With DFT-r2SCAN, we obtain for Al(SeO3)F (space group P3) a density of 3.06 g/cc, a ΔE vs. competing phases of 56 meV per atom and a cohesive energy of the solid of 4.71 eV per atom.

With r2SCAN+rVV10, we obtain for K₂Li₂Th₃P₄ (potassium lithium thorium phosphide) (space group R3̄m) a heat of formation of -1.2 eV per atom.

With r2SCAN+rVV10, we obtain for ZrSb (zirconium antimonide) (space group Cmcm) (remark: the magnetic order is undecided) a magnetic moment per atom of 0.0 μB/atom.

Calculations on Nb₂O₄IBr (space group Pm) with rev-vdW-DF2 yield a magnetic moment per atom of 0.0 μB/atom.

Calculations on AlPCl₈ (space group F4̄3m) with r2SCAN+D4 yield a heat of formation of -1.2 eV per atom.

With DFT-r2SCAN, we obtain for Sn₃SeS₂ (space group Ama2) a theoretical bandgap energy of 0.6 eV.

With r2SCAN+rVV10, we obtain for Li₂CuB (lithium copper boride) (space group P3̄m1) a heat of formation of 0.1 eV per atom.

With DFT-r2SCAN, we obtain for SrPtP (strontium platinum phosphide) (space group P6₃/mmc) a density of 7.90 g/cc, a ΔE vs. competing phases of 18 meV per atom, a cohesive energy of the solid of 4.86 eV per atom and an electronic density of states at the Fermi level N(E_F) of 0.49 per eV per atom.

With DFT-r2SCAN, we obtain for intermetallic SrMn₂Bi₂ (space group P3̄m1) a heat of formation of -0.5 eV per atom.

Calculations on CuAu5 (space group P4/mmm) with DFT-PBEsol yield an Allen–Dynes logarithmic average frequency of 9.2 meV and a twice the first moment of the Eliashberg function α²F(ω) of 24 meV².

With r2SCAN+D4, we obtain for Ga2Se3 (space group C2/m) a magnetic moment per atom of 0.0 μB/atom.

Calculations on CaLuNiH₅ (calcium lutetium nickel hydride) (space group I4mm) with DFT-r2SCAN yield a theoretical bandgap energy of 0.0 eV.

With DFT-HSE06, we obtain for NaLaSiO4 (space group Pnma) a theoretical E_g (direct) of 5.81 eV.

Calculations on Ti₆C₃O₄ (space group C2/m) with r2SCAN+rVV10, from the Fermi surface yield an average plasma frequency of 3.87 eV.

With DFT-r2SCAN, we obtain for calcium pyroborate (space group P2₁/c) a DOS effective mass of electrons m_de of 0.54 mₑ, a lightest principal electron mass of 0.44 mₑ, an electron effective mass in the heaviest direction of 0.65 mₑ, a vertical energy gap from the conduction band edge to the next band up of 0.49 eV, a DOS effective mass m_d* for holes of 6.17 mₑ and a m_h* along the lightest direction of 1.37 mₑ.

With DFT-HSE06, we obtain for CsAgO₂ (cesium silver oxide) (space group Cmcm) a theoretical E_g (direct) of 3.05 eV.